Computed values

DFT-PBEsol run on Pt in Fm-3m, #225, interstitial C at the 60° dislocation with Burgers vector b = 1/2⟨110⟩, b = 1/2⟨110⟩, ξ ∥ ⟨110⟩, (111) glide plane, defect repeated periodically every 8.3 Å along the line finished: C nearest-neighbour distance at the dislocation core = 1.93 Å, Löwdin atomic charge of C at the dislocation core = -0.58 e, distance of the lowest-energy site from the dislocation core centre = 2.2 Å, Voronoi excess volume of its most favourable core site before segregation = 5.4 %
PBEsol on rescaled r2SCAN geometries run on Al2Au in Fm-3m, #225, unsupported (110) film with a thickness of 0.21 nm, made, 1-atom-thick layer finished: N(EF) = 0.888 states/(eV atom)
LAK on r2SCAN geometries run on glassy Ga2O3, O atom (bonded to 3 Ga; 2.74 Å from the defect) (the higher in coupling of 2 such) at interstitial H (charge -1; as H on metal; nearest metals Ga at 1.6 Å, Ga at 1.8 Å, Ga at 2.8 Å, Ga at 2.8 Å and Ga at 3.0 Å) (remark: such values missed their lab check; a learned potential made the glass; usually not the lowest form at this charge; includes a lasting rearrangement of the glass) finished: ¹⁷O C_Q = 5.84 MHz
r2SCAN+rVV10 run on HBr-adsorbed hydroxylated m-ZrO2 (001) surface, 7.5 bridging OH groups/nm², coverage 0.93 per nm², reacted: split into Br (on Zr) and H (on O), 1 Br-H bond opened (remark: not checked against measurements; other products may be lower) finished: E_ads for reactive adsorption from the gas phase (negative if exothermic) = -1.62 eV